formula & case & functional & remark & electric quadrupole coupling constant C_Q of the O-17 nucleus [MHz] \\
\hline
amorphous InGaZnO4 quenched at 270 K/ps & O atom (bonded to 3 In and 1 Zn; 3.53 Å from the defect) at interstitial H (charge -1; as a hydroxyl; nearest metals Zn at 2.5 Å, In at 2.5 Å, In at 2.7 Å, Zn at 2.7 Å and Zn at 2.8 Å) & LAK on r²SCAN geometries & such values missed their lab check; a learned potential made the glass; the structure isn't a minimum in HSE06; it may ionize in a larger cell; metals trap two of the electrons, and in HSE06 such forms are almost never as stable as charge +1; includes a lasting rearrangement of the glass & 2.34 \\